First-principles data

With DFT-r2SCAN, we obtain for Pd6GeSi2 (P-62m, #189) (+0.5% uniaxial deformation along [11-20]) a mean ε_trans of -0.225 %. With PBE+D3(BJ), we obtain for WVS3Se (P3m1) (+2% uniaxial strain along [11-20]) a mean ε_trans of -0.378 %. With DFT-PBEsol, we obtain for zirconium mononitride (P6_3/mmc, #194) (-1% uniaxial deformation along [0001]) a mean ε_trans of 0.195 %. Calculations on AlBiSc2O6 (R3, #146) (+1% uniaxial deformation along [0001]) with DFT-PBEsol yield a mean ε_trans of -0.261 %. With DFT-PBE, we obtain for ordered Hf0.5Zr0.5SiO4 (I-4m2, #119) (+1% uniaxial deformation along [001]) a mean ε_trans of -0.309 %. Calculations on NiCo3Si4 (R3, #146) (+2.4% uniaxial deformation along [0001]) with DFT (LDA) yield a mean ε_trans of -0.642 %. With DFT-PBEsol, we obtain for GeScSbSe4 (I-4m2) (+2.4% uniaxial strain along [001]) a mean ε_trans of -0.148 %. With DFT-PBE, we obtain for Ru2LaKO6 (P4/mmm, #123) (+2.4% uniaxial deformation along [001]) a mean ε_trans of -0.936 %. With DFT-PBEsol, we obtain for ordered Zr0.5Hf0.5Mo2N3 (P-3m1, #164) (-3% uniaxial deformation along [0001]) a mean ε_trans of 0.944 %. Calculations on hcp magnesium metal (+2.25% uniaxial deformation along [11-20]) with DFT-PBEsol yield a mean ε_trans of -1.081 %. With DFT-PBE, we obtain for Y3Si6N11 (P4bm, #100) (-2% uniaxial deformation along [001]) a mean ε_trans of 0.288 %. With DFT-PBE, we obtain for AlAu2Mg (P6_3/mmc, #194) (-1% uniaxial deformation along [0001]) a mean ε_trans of 0.204 %.